{"compound": "tetragonal Pd₂Be(101)", "space_group": "I4/mmm", "system": "a half-occupied layer of Be termination above Pd", "method": "r²SCAN", "outward relaxation of surface Be atoms relative to the slab center [Å]": -0.38}
{"compound": "orthorhombic La₂HfSe₅(100)", "space_group": "Pnma", "system": "Se termination above Se and 2 La", "method": "r²SCAN", "outward relaxation of surface Se atoms relative to the slab center [Å]": 0.10}
{"compound": "hexagonal Zr₅Ge₃(101̄1)", "space_group": "P6₃/mcm", "system": "a half-occupied layer of Zr termination above Ge", "method": "r²SCAN", "outward relaxation of surface Zr atoms relative to the slab center [Å]": -0.27}
{"compound": "tetragonal SrAu₂Ge₂(001)", "space_group": "I4/mmm", "system": "a half-occupied layer of Sr termination above Ge", "method": "r²SCAN", "outward relaxation of surface Sr atoms relative to the slab center [Å]": -0.42}
{"compound": "Ni7Ir", "space_group": "Fm-3m", "system": "(110) surface, ending in half a plane of Ni over Ni3Ir", "method": "r²SCAN", "outward relaxation of surface Ni atoms relative to the slab center [Å]": -0.18}
{"compound": "rhombohedral LiZr₂(AsO₄)₃(101̄4)", "space_group": "R3̄c", "system": "O termination above ZrO", "method": "r²SCAN", "outward relaxation of surface O atoms relative to the slab center [Å]": -0.14}
{"compound": "BaCaGaF7", "space_group": "P2/c", "system": "(010) surface, ending in half a plane of F over 2 F", "method": "r²SCAN", "outward relaxation of surface F atoms relative to the slab center [Å]": -0.09}
{"compound": "β-SnSe", "space_group": "Cmcm", "system": "(111) surface, ending in SnSe over SnSe", "method": "r2SCAN+rVV10", "outward relaxation of surface Se atoms relative to the slab center [Å]": -0.02, "outward relaxation of surface Sn atoms relative to the slab center [Å]": -0.14}
{"compound": "Ta3Ge", "space_group": "P42/n", "system": "(100) surface, ending in Ta over Ge and Ta", "method": "r²SCAN", "outward relaxation of surface Ta atoms relative to the slab center [Å]": -0.35}
{"compound": "orthorhombic cesium tetrathiotungstate(101)", "space_group": "Pnma", "system": "Cs termination above 2 S and S", "method": "r2SCAN+rVV10", "outward relaxation of surface Cs atoms relative to the slab center [Å]": -0.33}
{"compound": "tetragonal LaRh₂SnGe(101)", "space_group": "P4/nmm", "system": "La termination above RhSn", "method": "r²SCAN", "outward relaxation of surface La atoms relative to the slab center [Å]": -0.45}
{"compound": "monoclinic indium niobate(111̄)", "space_group": "P2/c", "system": "O termination above O and O", "method": "r²SCAN", "outward relaxation of surface O atoms relative to the slab center [Å]": -0.07}
{"compound": "Sc5ZrNi4", "space_group": "P4/mmm", "system": "(101) surface, ending in Ni over Sc and Ni", "method": "r²SCAN", "outward relaxation of surface Ni atoms relative to the slab center [Å]": -0.38}
{"compound": "tetragonal VTe₄(100)", "space_group": "P4/mcc", "system": "Te termination above Te and V", "method": "r2SCAN+rVV10", "outward relaxation of surface Te atoms relative to the slab center [Å]": -0.21}
{"compound": "monoclinic PtGe₂Te₂Se₂(001)", "space_group": "C2/m", "system": "Se termination above GeTe", "method": "r2SCAN+rVV10", "outward relaxation of surface Se atoms relative to the slab center [Å]": 0.02}
{"compound": "monoclinic Y₂Mg₃Ag₂(001)", "space_group": "C2/m", "system": "Mg termination above Y", "method": "r²SCAN", "outward relaxation of surface Mg atoms relative to the slab center [Å]": -0.09}
{"compound": "D03 Ta₃W(110)", "space_group": "Fm3̄m", "system": "Ta₃W termination above Ta₃W", "method": "r²SCAN", "outward relaxation of surface Ta atoms relative to the slab center [Å]": -0.06, "outward relaxation of surface W atoms relative to the slab center [Å]": -0.17}
{"compound": "monoclinic MgV₆O₁₅(010)", "space_group": "Cm", "system": "MgV₆O₁₅ termination above MgV₆O₁₅", "method": "r²SCAN", "outward relaxation of surface Mg atoms relative to the slab center [Å]": -0.11}
{"compound": "Ba3Zn5In2O11", "space_group": "F-43m", "system": "(110) surface, ending in ZnO2 (out of Zn3InO6) over 2 Ba, O, Zn2InO4 (out of Zn3InO6) and Ba2Zn4In2O8", "method": "r²SCAN", "outward relaxation of surface Zn atoms relative to the slab center [Å]": 0.27, "outward relaxation of surface O atoms relative to the slab center [Å]": 0.08}
{"compound": "CsSmS2", "space_group": "R-3m", "system": "(10-14) surface, ending in S over CsSm", "method": "r2SCAN+rVV10", "outward relaxation of surface S atoms relative to the slab center [Å]": -0.06}
{"compound": "hexagonal Sc₂InSe(101̄0)", "space_group": "P6₃/mmc", "system": "In (out of Sc₂In) termination above 2 Sc (out of Sc₂In) and 2 Se", "method": "r²SCAN", "outward relaxation of surface In atoms relative to the slab center [Å]": -1.07}
{"compound": "trigonal NiAuBi₂(101̄0)", "space_group": "P3̄m1", "system": "Bi termination above NiAu", "method": "r²SCAN", "outward relaxation of surface Bi atoms relative to the slab center [Å]": -0.14}
{"compound": "orthorhombic Sr₃Pd₄Bi₄(010)", "space_group": "Immm", "system": "Sr₃Pd₄Bi₄ termination above Sr₃Pd₄Bi₄", "method": "r2SCAN+rVV10", "outward relaxation of surface Pd atoms relative to the slab center [Å]": -0.35}
{"compound": "orthorhombic MoCoP(100)", "space_group": "Pnma", "system": "Mo termination above Co", "method": "r²SCAN", "outward relaxation of surface Mo atoms relative to the slab center [Å]": -0.28}
{"compound": "Sr2Ag2Sn", "space_group": "C2/c", "system": "(31-1) surface, ending in Ag over Ag and Sr", "method": "r²SCAN", "outward relaxation of surface Ag atoms relative to the slab center [Å]": -0.16}
{"compound": "LaSi5", "space_group": "C2/m", "system": "(100) surface, ending in Si over Si and Si", "method": "r²SCAN", "outward relaxation of surface Si atoms relative to the slab center [Å]": -0.56}
{"compound": "K2NiF4-type Rb2MgF4", "space_group": "I4/mmm", "system": "(116) surface, ending in RbF over half a plane of F and Mg", "method": "r²SCAN", "outward relaxation of surface F atoms relative to the slab center [Å]": -0.11, "outward relaxation of surface Rb atoms relative to the slab center [Å]": 0.01}
{"compound": "NaZn13-type LaCu₁₃(100)", "system": "a half-occupied layer of La termination above 2 Cu", "method": "r²SCAN", "outward relaxation of surface La atoms relative to the slab center [Å]": -0.38}
{"compound": "hexagonal Ba₃Rh(CN)₃(0001)", "space_group": "P6₃/m", "system": "Ba3Rh(CN)3 termination above Ba3Rh(CN)3", "method": "r²SCAN", "outward relaxation of surface Ba atoms relative to the slab center [Å]": -0.07, "outward relaxation of surface Rh atoms relative to the slab center [Å]": -0.20, "outward relaxation of surface C atoms relative to the slab center [Å]": 0.00, "outward relaxation of surface N atoms relative to the slab center [Å]": -0.01}
{"compound": "Rh2O3(III)-type indium(III) oxide(011)", "system": "a half-occupied layer of O termination above In (out of In₂O), InO (out of In₂O), a half-occupied layer of O and In", "method": "r²SCAN", "outward relaxation of surface O atoms relative to the slab center [Å]": 0.00}
{"compound": "B20 manganese monogermanide(110)", "system": "Ge termination above MnGe", "method": "r²SCAN", "outward relaxation of surface Ge atoms relative to the slab center [Å]": 0.11}
{"compound": "hexagonal molybdenum ditelluride(0001)", "system": "Te termination above Mo", "method": "r2SCAN+rVV10", "outward relaxation of surface Te atoms relative to the slab center [Å]": 0.00}